Calculated properties

We ran GGA-PBEsol on a neutral Au-on-Mg antisite (site 1 of 2) in Mg3Au12In (space group P4/mmm) (32-atom cell) and found that its density of states within about 0.4 eV of the Fermi energy is 0.318 states/eV per atom. When a zirconium dopant on a titanium site (ZrTi) in trigonal TiTaN (space group P3m1, trigonal) (11.1% Zr substitution) is calculated with optPBE-vdW, the density of states within about 0.4 eV of the Fermi energy is 0.331 states/eV per atom. We ran LDA on an arsenic dopant on a manganese site (AsMn) in Heusler MnCo2Ge (1 out of 8) and found that its density of states within about 0.4 eV of the Fermi energy is 0.561 states/eV per atom, its electron spin polarization in an energy window around EF is 8.29 %, its total spin moment ms of the cell is 37.96 μB and its maximum site-projected spin moment is 2.968 μB. When a neutral yttrium monovacancy (VY) (15-fold site) in orthorhombic Y3AlN (space group Cmcm, orthorhombic) (cell size N_atoms = 30) is calculated with MS-PBEl, the density of states within about 0.4 eV of the Fermi energy is 0.651 states/eV per atom. When a copper dopant on a palladium site (CuPd) (site 2 of 3) in rhombohedral Lu3Pd4 (space group R-3, rhombohedral) (1 out of 16) is calculated with r2SCAN+D3(BJ)-ATM+SOC, the density of states within about 0.4 eV of the Fermi energy is 0.467 states/eV per atom. We ran GGA-PBEsol on neutral helium in an interstitial position (He_i) in tetragonal Cr2AgS4 (space group I41/amd, tetragonal) (cell size N_atoms = 28) (remark: doubtful: the cell, or its vacuum, may be too small for this result) and found that its density of states within about 0.4 eV of the Fermi energy is 0.300 states/eV per atom, its electron spin polarization in an energy window around EF is 85.14 % and its total spin moment ms of the cell is 22 μB. We ran GGA-PBEsol on a neutral uranium monovacancy (VU) in tetragonal UBiTe (space group P4/nmm, tetragonal) (cell size N_atoms = 24) and found that its density of states within about 0.4 eV of the Fermi energy is 2.047 states/eV per atom, its electron spin polarization in an energy window around EF is 85.05 %, its total spin moment ms of the cell is 16.89 μB and its maximum site-projected spin moment is 2.272 μB. When a neutral palladium monovacancy (VPd) in cubic MgScPdNi (space group F-43m, cubic) (cell size N_atoms = 32) is calculated with HSE, the density of states within about 0.4 eV of the Fermi energy is 0.484 states/eV per atom. We ran TM on an antimony dopant on a manganese site (SbMn) in tau-manganese aluminum (space group P4/mmm, tetragonal) (1 out of 16) and found that its density of states within about 0.4 eV of the Fermi energy is 0.543 states/eV per atom, its electron spin polarization in an energy window around EF is -31.63 %, its total spin moment ms of the cell is 36.89 μB and its maximum site-projected spin moment is 2.751 μB. We ran mBEEF on Mg5RhAg (space group P4/mmm) and found that its density of states within about 0.4 eV of the Fermi energy is 0.395 states/eV per atom. When a neutral ytterbium monovacancy (VYb) (14-fold site) in tetragonal Yb5Cu2Cd (space group I4/mcm, tetragonal) (cell size N_atoms = 32) is calculated with r²SCAN (remark: doubtful: the average over energy may be far from the value at the Fermi level itself, and can even change the other way), the density of states within about 0.4 eV of the Fermi energy is 6.642 states/eV per atom. We ran HISS on a neutral C vacancy (next to 2 Ta, 2 V and 2 W) in Ta5W2VC8 (space group Cm) (48-atom cell) and found that its density of states within about 0.4 eV of the Fermi energy is 0.275 states/eV per atom. We ran GGA-PBEsol on a calcium dopant on an yttrium site (Ca_Y) in monoclinic YVOSe2 (space group C2/m, monoclinic) (1 out of 6) and found that its density of states within about 0.4 eV of the Fermi energy is 0.577 states/eV per atom, its electron spin polarization in an energy window around EF is 91.31 %, its total spin moment ms of the cell is 11.11 μB and its maximum site-projected spin moment is 1.758 μB. We ran r2SCAN+rVV10 on CaScPt2Al (space group I-4m2) and found that its density of states within about 0.4 eV of the Fermi energy is 0.525 states/eV per atom. When orthorhombic In4GaTe4Se (space group Imm2, orthorhombic) is calculated with mBEEF, the density of states within about 0.4 eV of the Fermi energy is 0.417 states/eV per atom. When rhombohedral SrRhZnIn (space group R3m, rhombohedral) is calculated with r2SCAN+SOC (remark: doubtful: the average over energy may be far from the value at the Fermi level itself, and can even change the other way), the density of states within about 0.4 eV of the Fermi energy is 0.519 states/eV per atom. We ran r²SCAN on monoclinic Pd5AuIn6 (space group P2/m, monoclinic) and found that its density of states within about 0.4 eV of the Fermi energy is 0.311 states/eV per atom. When monoclinic Ti3TaS2Te5Se (space group Pm, monoclinic) is calculated with HSE06+D3(BJ), the density of states within about 0.4 eV of the Fermi energy is 0.387 states/eV per atom. We ran GGA-PBEsol on a titanium substitutional (TiTa) (16-fold site) in hexagonal Ta (tantalum) (space group P63/mmc, hexagonal) (1 out of 36) and found that its density of states within about 0.4 eV of the Fermi energy is 0.807 states/eV per atom. When a neutral molybdenum monovacancy (VMo) in tetragonal MoNi6Al (space group P4/mmm, tetragonal) (cell size N_atoms = 32) is calculated with HSE, the density of states within about 0.4 eV of the Fermi energy is 0.379 states/eV per atom. When a neutral He interstitial in BaCuO2 (space group P3121) (36-atom cell) is calculated with HSE, the density of states within about 0.4 eV of the Fermi energy is 0.320 states/eV per atom. When a neutral Sb vacancy in BaIn2Sb (space group P4mm) (32-atom cell) is calculated with HSE12s, the density of states within about 0.4 eV of the Fermi energy is 0.307 states/eV per atom. We ran r2SCAN+SOC on an aluminum dopant on a tantalum site (AlTa) in rock-salt tantalum carbide (3.7% Al substitution) and found that its density of states within about 0.4 eV of the Fermi energy is 0.285 states/eV per atom. When Au substituting for Ir (site 3 of 5) in Ir5Co9 (space group P3m1) (6.67% Au) is calculated with r²SCAN, the density of states within about 0.4 eV of the Fermi energy is 0.829 states/eV per atom, the electron spin polarization in an energy window around EF is -40.77 %, the total spin moment ms of the cell is 59.13 μB and the maximum site-projected spin moment is 2.100 μB.